DFT results

| Crystal | System | Method | Remark | Result |
|---|---|---|---|---|
| a-Si$_3$N$_4$ slab terminated by NH$_2$ (4.3 nm⁻²) and NH (4.3 nm⁻²) | dicarbonyl(methylcyclopentadienyl)(nitrosyl)molybdenum adsorbed, 1.16 nm² cell | transition-state theory on ωB97M-V//r²SCAN+rVV10 | not checked against measurements; one patch of a glass that a learned potential made; the slab has a lower form | E$_a$(molecular desorption, 250 °C) in the Arrhenius rate law 0.86 eV; lg(k$_{des}$/s⁻¹), molecular desorption, T = 150 °C 7.8; lg(k$_{des}$/s⁻¹), molecular desorption, T = 250 °C 9.8; lg(k$_{des}$/s⁻¹), molecular desorption, T = 350 °C 11.1; lg(k$_{des}$/s⁻¹), molecular desorption, T = 450 °C 12.0 |
| clean Ru(0001) surface | (benzene)(1,3-cyclohexadiene)ruthenium adsorbed on a full inhibitor layer of (dimethylamino)trimethylsilane (bound by SiMe3(NMe2) → SiC5H14N* + ½ H2; 1.9 per nm²), less one molecule per cell,, 1.57 nm² cell | transition-state theory on rev-vdW-DF2//r²SCAN+rVV10 | not checked against measurements; with estimated vibrations | E$_a$(molecular desorption, 250 °C) in the Arrhenius rate law 1.73 eV; lg(k$_{des}$/s⁻¹), molecular desorption, T = 150 °C -2.5; lg(k$_{des}$/s⁻¹), molecular desorption, T = 250 °C 1.5; lg(k$_{des}$/s⁻¹), molecular desorption, T = 350 °C 4.1 |
| bare W(110) | bis(ethylbenzene)molybdenum adsorbed on a full inhibitor layer of butanal (bound by butanal → C4H7O* + ½ H2; 4.0 per nm²), less one molecule per cell,, 1.48 nm² cell | transition-state theory on r²SCAN+rVV10 | not checked against measurements; with estimated vibrations | E$_a$(molecular desorption, 250 °C) in the Arrhenius rate law 1.00 eV; log10 A (s⁻¹), molecular desorption, 250 °C 18.4; lg(k$_{des}$/s⁻¹), molecular desorption, T = 150 °C 6.5; lg(k$_{des}$/s⁻¹), molecular desorption, T = 250 °C 8.8; lg(k$_{des}$/s⁻¹), molecular desorption, T = 350 °C 10.3 |
| TiN (100), bare | MoCl5 adsorbed on a full inhibitor layer of butanal (bound by butanal → C4H7O* + ½ H2; 5.6 per nm²), less one molecule per cell,, 1.78 nm² cell | transition-state theory on rev-vdW-DF2//r²SCAN+rVV10 | not checked against measurements; its electronic state is in doubt; the adsorbed precursor is ionized, so this holds only at about one per cell; with estimated vibrations | E$_a$(molecular desorption, 400 °C) in the Arrhenius rate law 1.19 eV; lg(k$_{des}$/s⁻¹), molecular desorption, T = 250 °C 5.4; lg(k$_{des}$/s⁻¹), molecular desorption, T = 400 °C 7.9; lg(k$_{des}$/s⁻¹), molecular desorption, T = 550 °C 9.5 |